r2SCAN run on (010) S₃Y₂ surface [#62], 7.7 Å film finished: computed band-gap energy = 2.4 eV; vs experiment: bulk S3Y2 (monoclinic, P21/m): band gap 2.58 eV
PBEsol run on BaPdCl4 [Pbcn], (010) surface, 6.2 Å film finished: valence band maximum below the vacuum level = 5.8 eV
r2SCAN run on RuCo2Ni3Al6 [Pmm2] finished: cell length a = 2.932 Å, cell length b = 5.766 Å, cell length c = 8.474 Å, ρ = 6.455 g/cm^3, mean NN distance = 2.475 Å, average distance from Ni to its 14 nearest neighbors = 2.660 Å
PBEsol run on HfN₄Nb₂Zr [#187], V_{Hf}×, 32-atom cell finished: electronic density of states near the Fermi level (within about 0.4 eV) = 0.303 states/eV per atom
HISS run on Mg2Ga2S2Se3, sheet finished: electron affinity = 3.5 eV
HSE06 run on CaGa4O7 [C2/c], Zn substituting for Ga (site 2 of 2), 1 in 8 (remark: doubtful: it includes the strain energy of another functional's geometry) finished: ΔE_sub = 4.0 eV
HSE06 run on (101̄0) IrLa₂ surface [#164], 7.3 Å film finished: electronic density of states near the Fermi level (within about 0.2 eV) = 1.073 states/eV per atom
WC run on Cu₄LaP₃ [#123], As_{P} (4-fold site), 1 in 12 finished: electronic density of states near the Fermi level (within about 0.4 eV) = 0.348 states/eV per atom